{"formula": "CoAu8", "sg": "I4/mmm", "xc": "r²SCAN", "NN Au–Au separation [angstrom]": 2.82, "minimum cobalt–gold bond distance d_min [angstrom]": 2.84}